{"compound": "amorphous InGaZnO4 of low density (4.75 g/cm³)", "system": "In atom (bonded to 5 O; to 6 O without the defect; 2.42 Å from the defect) at an O vacancy (charge 0; the missing O was bonded to 3 In; nearest metals In at 1.9 Å, In at 2.1 Å, In at 2.4 Å, Ga at 3.3 Å and Ga at 3.6 Å)", "method": "LAK on r2SCAN geometries", "remark": "such values missed their lab check, which had only other elements; a learned potential made the glass", "quadrupole coupling C_Q of ¹¹⁵In [MHz]": 200}